formula; system; theory; remark; result
amorphous In-Ga-O with In:Ga = 2:1; "Ga atom (bonded to 4 O; 3.68 Å from the defect) at interstitial H (charge +1; as a hydroxyl; nearest metals In at 2.5 Å, In at 2.7 Å, Ga at 2.7 Å, In at 2.7 Å and In at 2.9 Å)"; DFT-r2SCAN; "such values missed their lab check; a learned potential made the glass"; "⁷¹Ga quadrupole coupling constant (C_Q) 23.9 MHz; electric-field-gradient (EFG) asymmetry η 0.57"
a-Ga2O3; Ga atom (bonded to 5 O at 1.87 to 2.03 Å) (the lower in coupling of 2 such), defect-free, quenched sample 7; r2SCAN with semicore states; "such values missed their lab check; a learned potential made the glass"; ⁷¹Ga quadrupole coupling constant (C_Q) -15.9 MHz
amorphous In-Ga-O with In:Ga = 1:2; "Ga atom (bonded to 5 O; 3.94 Å from the defect) at an O vacancy holding one H (charge +1; as H on metal; the missing O was bonded to 1 In and 2 Ga; nearest metals Ga at 1.9 Å, In at 2.2 Å, Ga at 2.3 Å, Ga at 3.1 Å and Ga at 3.7 Å)"; LAK on r2SCAN geometries; "such values missed their lab check; a learned potential made the glass"; ⁷¹Ga quadrupole coupling constant (C_Q) 16.9 MHz
amorphous In-Ga-Zn oxide (In:Ga:Zn = 3:2:1); "Ga atom (bonded to 4 O; 3.86 Å from the defect) at an O vacancy holding one H (charge -1; as H on metal; the missing O was bonded to 1 In, 1 Ga and 1 Zn; nearest metals Zn at 1.9 Å, Ga at 1.9 Å, In at 2.2 Å, Ga at 3.2 Å and In at 3.7 Å)"; LAK on r2SCAN geometries; "such values missed their lab check; a learned potential made the glass; metals trap two of the electrons, and in HSE06 such forms are almost never as stable as charge +1; the sign means little, as η is near 1"; ⁷¹Ga quadrupole coupling constant (C_Q) -12.3 MHz
amorphous multicomponent oxide with In, Ga and Zn cations in a mole ratio of 1:4:1; "Ga atom (neighbours O at 1.85, 1.89 and 1.93 Å; H at 1.55 Å; nearest metal Zn at 3.10 Å; 1.55 Å from the defect) at an O vacancy holding two H (charge 0; as two H on metals; the missing O was bonded to 2 Ga and 1 Zn; nearest metals Ga at 1.8 Å, Ga at 2.4 Å, Zn at 2.6 Å, Ga at 3.0 Å and Ga at 3.6 Å)"; HSE06 on r2SCAN geometries; "such values missed their lab check; a learned potential made the glass; includes a lasting rearrangement of the glass"; "⁷¹Ga quadrupole coupling constant (C_Q) -29.2 MHz; electric-field-gradient (EFG) asymmetry η 0.45"
amorphous In-Ga-Zn oxide (In:Ga:Zn = 3:1:1); "Ga atom (bonded to 4 O; 1.65 Å from the defect) at an O vacancy (charge +2; the missing O was bonded to 2 In and 1 Ga; nearest metals Ga at 1.7 Å, In at 2.1 Å, In at 2.3 Å, In at 3.2 Å and Ga at 3.3 Å)"; HSE06 on r2SCAN geometries; "such values missed their lab check; a learned potential made the glass"; ⁷¹Ga quadrupole coupling constant (C_Q) 20.0 MHz
amorphous multicomponent oxide with In, Ga and Zn cations in a mole ratio of 1:3:6; "Ga atom (bonded to 5 O; 3.02 Å from the defect) at an O vacancy holding one H (charge -1; as H on metal; the missing O was bonded to 3 In and 1 Zn; nearest metals In at 2.1 Å, Zn at 2.3 Å, In at 2.4 Å, In at 2.4 Å and In at 3.1 Å)"; LAK on r2SCAN geometries; "such values missed their lab check; a learned potential made the glass; it may ionize in a larger cell; metals trap two of the electrons, and in HSE06 such forms are almost never as stable as charge +1"; ⁷¹Ga quadrupole coupling constant (C_Q) 18.2 MHz
amorphous multicomponent oxide with In, Ga and Zn cations in a mole ratio of 1:3:2; "Ga atom (with a share of the trapped electrons; neighbours O at 1.86, 1.87 and 1.92 Å; nearest metal Zn at 2.62 Å; 1.54 Å from the defect) at an O vacancy (charge 0; the missing O was bonded to 2 Ga and 1 Zn; nearest metals Ga at 1.5 Å, Ga at 1.5 Å, Zn at 2.0 Å, Ga at 2.9 Å and Zn at 3.5 Å)"; LAK on r2SCAN geometries; "such values missed their lab check; a learned potential made the glass; the sign means little, as η is near 1"; "⁷¹Ga quadrupole coupling constant (C_Q) 12.8 MHz; electric-field-gradient (EFG) asymmetry η 0.95"
amorphous In-Ga-O with In:Ga = 1:5; "Ga atom (bonded to 5 O; 3.75 Å from the defect) at an O vacancy holding one H (charge -1; as H on metal; the missing O was bonded to 3 Ga; nearest metals Ga at 1.4 Å, Ga at 1.9 Å, Ga at 2.0 Å, Ga at 3.2 Å and Ga at 3.5 Å)"; HSE06 on r2SCAN geometries; "such values missed their lab check; a learned potential made the glass; metals trap two of the electrons, and in HSE06 such forms are almost never as stable as charge +1; the sign means little, as η is near 1"; ⁷¹Ga quadrupole coupling constant (C_Q) -11.2 MHz
amorphous Ga-Zn-O with Ga:Zn = 2:1; "Ga atom (bonded to 4 O; 2.38 Å from the defect) at interstitial H (charge +1; as a hydroxyl; nearest metals Zn at 2.3 Å, Ga at 2.4 Å, Zn at 2.5 Å, Ga at 2.7 Å and Ga at 3.2 Å)"; HSE06 on r2SCAN geometries; "such values missed their lab check; a learned potential made the glass; includes a lasting rearrangement of the glass"; ⁷¹Ga quadrupole coupling constant (C_Q) 13.4 MHz
amorphous Ga-Zn oxide (Ga:Zn = 5:1); "Ga atom (bonded to 4 O; 2.47 Å from the defect) at an O vacancy with one H 4.0 Å away (charge +1; as H on metal; the missing O was bonded to 3 Ga; the metals nearest to the vacant site are Ga at 1.7 Å, Ga at 2.1 Å, Ga at 2.4 Å, Ga at 3.0 Å and Ga at 3.4 Å)"; DFT-r2SCAN; "such values missed their lab check; a learned potential made the glass; includes a lasting rearrangement of the glass; the sign means little, as η is near 1"; "⁷¹Ga quadrupole coupling constant (C_Q) 16.0 MHz; electric-field-gradient (EFG) asymmetry η 0.93"
amorphous In-Ga-Zn oxide (In:Ga:Zn = 2:3:1); "Ga atom (bonded to 5 O; 2.57 Å from the defect) at an O vacancy (charge +2; the missing O was bonded to 2 In and 2 Ga; nearest metals Ga at 2.4 Å, In at 2.5 Å, Ga at 2.6 Å, In at 2.9 Å and In at 3.6 Å)"; LAK on r2SCAN geometries; "such values missed their lab check; a learned potential made the glass"; ⁷¹Ga quadrupole coupling constant (C_Q) 23.1 MHz
amorphous multicomponent oxide with In, Ga and Zn cations in a mole ratio of 2:1:3; "Ga atom (neighbours O at 1.85, 1.86 and 1.90 Å; H at 1.57 Å; nearest metal Zn at 3.03 Å; 1.57 Å from the defect) at an O vacancy holding one H (charge +1; as H on metal; the missing O was bonded to 1 Ga and 2 Zn; nearest metals Ga at 1.8 Å, Zn at 1.9 Å, Zn at 2.1 Å, Zn at 2.9 Å and Ga at 3.3 Å)"; HSE06 on r2SCAN geometries; "such values missed their lab check; a learned potential made the glass"; "⁷¹Ga quadrupole coupling constant (C_Q) 18.6 MHz; electric-field-gradient (EFG) asymmetry η 0.81"
amorphous Ga-Zn-O with Ga:Zn = 1:5; "Ga atom (bonded to 4 O; 2.70 Å from the defect) at an O vacancy (charge +2; the missing O was bonded to 1 Ga and 2 Zn; nearest metals Zn at 2.0 Å, Zn at 2.7 Å, Ga at 2.7 Å, Zn at 2.8 Å and Zn at 3.0 Å)"; HSE06 on r2SCAN geometries; "such values missed their lab check; a learned potential made the glass; includes a lasting rearrangement of the glass"; ⁷¹Ga quadrupole coupling constant (C_Q) 27.2 MHz
amorphous multicomponent oxide with In, Ga and Zn cations in a mole ratio of 4:2:3; "Ga atom (bonded to 4 O; 3.97 Å from the defect) at an O vacancy (charge +2; the missing O was bonded to 4 In; nearest metals In at 2.3 Å, In at 2.5 Å, In at 2.6 Å, Zn at 3.2 Å and In at 3.4 Å)"; LAK on r2SCAN geometries; "such values missed their lab check; a learned potential made the glass"; ⁷¹Ga quadrupole coupling constant (C_Q) -16.1 MHz
underdense amorphous InGaZnO4 of density 4.75 g/cm³; "Ga atom (bonded to 4 O; 3.93 Å from the defect) at an O vacancy (charge 0; the missing O was bonded to 2 In and 1 Ga; nearest metals Ga at 1.4 Å, In at 2.0 Å, In at 2.0 Å, Ga at 3.1 Å and Zn at 3.1 Å)"; LAK on r2SCAN geometries; "such values missed their lab check; a learned potential made the glass"; ⁷¹Ga quadrupole coupling constant (C_Q) 12.8 MHz
amorphous multicomponent oxide with In, Ga and Zn cations in a mole ratio of 1:1:4; "Ga atom (bonded to 4 O; 3.76 Å from the defect) at an O vacancy holding one H (charge -1; as H on metal; the missing O was bonded to 1 Ga and 2 Zn; nearest metals Zn at 1.4 Å, Ga at 1.8 Å, Zn at 2.0 Å, Zn at 3.4 Å and In at 3.6 Å)"; DFT-r2SCAN; "such values missed their lab check; a learned potential made the glass; it may ionize in a larger cell; metals trap two of the electrons, and in HSE06 such forms are almost never as stable as charge +1"; "⁷¹Ga quadrupole coupling constant (C_Q) 12.6 MHz; electric-field-gradient (EFG) asymmetry η 0.67"
amorphous In-Ga-Zn oxide (In:Ga:Zn = 5:1:3); "Ga atom (bonded to 4 O; 3.52 Å from the defect) at an O vacancy holding one H (charge -1; as H on metal; the missing O was bonded to 2 In and 2 Zn; nearest metals Zn at 1.7 Å, Zn at 2.0 Å, In at 2.3 Å, In at 2.4 Å and Ga at 3.5 Å)"; HSE06 on r2SCAN geometries; "such values missed their lab check; a learned potential made the glass; it may ionize in a larger cell; metals trap two of the electrons, and in HSE06 such forms are almost never as stable as charge +1"; ⁷¹Ga quadrupole coupling constant (C_Q) 23.2 MHz
amorphous multicomponent oxide with In, Ga and Zn cations in a mole ratio of 5:1:6; "Ga atom (bonded to 4 O; 2.62 Å from the defect) at interstitial H (charge -1; as a hydroxyl; nearest metals Zn at 2.5 Å, Zn at 2.6 Å, Ga at 2.6 Å, Zn at 2.7 Å and Zn at 3.0 Å)"; HSE06 on r2SCAN geometries; "such values missed their lab check; a learned potential made the glass; it may ionize in a larger cell; metals trap two of the electrons, and in HSE06 such forms are almost never as stable as charge +1; includes a lasting rearrangement of the glass"; ⁷¹Ga quadrupole coupling constant (C_Q) 21.8 MHz
amorphous multicomponent oxide with In, Ga and Zn cations in a mole ratio of 1:2:1; "Ga atom (bonded to 5 O; 3.84 Å from the defect) at an O vacancy (charge +2; the missing O was bonded to 1 In and 2 Ga; nearest metals Ga at 2.1 Å, Ga at 2.3 Å, In at 3.2 Å, In at 3.4 Å and Ga at 3.5 Å)"; DFT-r2SCAN; "such values missed their lab check; a learned potential made the glass; the structure isn't a minimum in HSE06; includes a lasting rearrangement of the glass"; "⁷¹Ga quadrupole coupling constant (C_Q) -17.8 MHz; electric-field-gradient (EFG) asymmetry η 0.51"
amorphous Ga-Zn-O with Ga:Zn = 1:2; "Ga atom (bonded to 4 O; 3.95 Å from the defect) at an O vacancy holding one H (charge -1; as H on metal; the missing O was bonded to 1 Ga and 3 Zn; nearest metals Zn at 1.3 Å, Ga at 1.7 Å, Zn at 2.0 Å, Zn at 2.1 Å and Zn at 3.2 Å)"; DFT-r2SCAN; "such values missed their lab check; a learned potential made the glass; it may ionize in a larger cell; metals trap two of the electrons, and in HSE06 such forms are almost never as stable as charge +1"; "⁷¹Ga quadrupole coupling constant (C_Q) 15.9 MHz; electric-field-gradient (EFG) asymmetry η 0.71"
amorphous multicomponent oxide with In, Ga and Zn cations in a mole ratio of 2:1:2; "Ga atom (bonded to 4 O; 3.42 Å from the defect) at interstitial H (charge +1; as a hydroxyl; nearest metals In at 2.5 Å, In at 2.5 Å, In at 2.7 Å, Zn at 3.0 Å and In at 3.3 Å)"; DFT-r2SCAN; "such values missed their lab check; a learned potential made the glass"; "⁷¹Ga quadrupole coupling constant (C_Q) 7.8 MHz; electric-field-gradient (EFG) asymmetry η 0.53"
amorphous Ga-Zn oxide (Ga:Zn = 1:1); "Ga atom (bonded to 4 O; 3.15 Å from the defect) at an O vacancy (charge +2; the missing O was bonded to 1 Ga and 2 Zn; nearest metals Ga at 2.3 Å, Zn at 2.4 Å, Zn at 2.9 Å, Ga at 2.9 Å and Ga at 3.1 Å)"; DFT-r2SCAN; "such values missed their lab check; a learned potential made the glass"; "⁷¹Ga quadrupole coupling constant (C_Q) 7.7 MHz; electric-field-gradient (EFG) asymmetry η 0.18"